tetragonal CeRuSiH in P4/nmm, no. 129, neutral missing cerium atom (VCe), 32-site supercell
functional: N12
cell spin magnetic moment: 4.285 μ_B
maximum atom-resolved spin moment: 0.731 μ_B

monoclinic HCrO2 in Pc, no. 7, manganese-for-chromium substitution (MnCr), 1 in every 12 substituted
functional: vdW-DF
cell spin magnetic moment: 1 μ_B
maximum atom-resolved spin moment: 3.534 μ_B

Al6BAs7 in R3m, Pb substituting for Al (site 2 of 6), 1 in 24
functional: r2SCAN+rVV10
remark: doubtful: the moment doesn't fit the electron count, so bands are partly filled on this k-mesh
cell spin magnetic moment: 0.556 μ_B
maximum atom-resolved spin moment: 0.076 μ_B

Ruddlesden-Popper Ba2ZrO4 in I4/mmm, no. 139, calcium-for-zirconium substitution (CaZr), 1 in every 5 substituted
functional: optB86b-vdW
cell spin magnetic moment: 1.954 μ_B
maximum atom-resolved spin moment: 0.269 μ_B